A film, in (111) orientation, of Sc (film thickness ~8 Å) was studied in LDA, where its theoretical band gap equals 0.00 eV. Within PBE, AgCuLi2S2 (P-4m2, No. 115) is found to have a theoretical band gap of 0.25 eV. Within HSE06, YLaP2O8 (I-4m2, No. 119) is found to have a theoretical band gap of 7.58 eV. beta-Li3Sb was studied in HSEsol, where its theoretical band gap equals 1.26 eV. Experimentally, it has a band gap of 1.25 eV (β).